When CaAg₂GeS₄ (No. 23) is calculated with DFT (r2SCAN), the electron effective mass m* is 0.27 m_e.

When a Co atom occupying a Ga lattice site in wurtz-stannite AgCd₂GaS₄ (1-in-4 replacement) is calculated with DFT (PBEsol) (remark: doubtful: the moment doesn't fit the electron count, so bands are partly filled on this k-mesh), the total magnetic moment per cell is 3.849 μ_B and the maximum atom-resolved spin moment is 2.283 μ_B.

We ran v2-sregTM on the (11-20) surface of SrZrPI (R3m) (4.0 Å film) and found that its N(E) within ~0.2 eV of E_F is 1.034 states/eV per atom.

We ran PET-OMat-S (machine-learned potential) on Zr₅TiN (No. 8) and found that its average volume per atom is 19.8 Å^3/atom.

When a neutral vacancy on the Sr sublattice (site 1 of 2) in Sr₃VN₃ (No. 63) (28-atom simulation cell) is calculated with GAM, the total magnetic moment per cell is 2.001 μ_B and the maximum atom-resolved spin moment is 0.548 μ_B.

We ran PBEsol+D3(BJ)-ATM on the (010) surface of VAu (P21/m) (4.1 Å film) and found that its N(E) within ~0.2 eV of E_F is 0.531 states/eV per atom.

We ran DFT (LDA) on Ni₂Pt₂TiSi₃ (No. 3) and found that its N(E) within ~0.4 eV of E_F is 0.562 states/eV per atom.

We ran DFT (PBEsol) on a Pt atom occupying a Ni lattice site (site 1 of 5) in MoNi₁₄Ga (No. 123) (1-in-28 replacement) and found that its N(E) within ~0.4 eV of E_F is 1.425 states/eV per atom, its spin polarization near the Fermi level is -26.39 %, its total magnetic moment per cell is 7.306 μ_B and its maximum atom-resolved spin moment is 0.618 μ_B.